Ag$_{8}$Cu (space group C2/m) was studied in SevenNet-0 (machine-learned potential), where its wavenumber of the lowest-lying optical phonon at the Brillouin zone centre (negative if imaginary) equals 40.67 1/cm.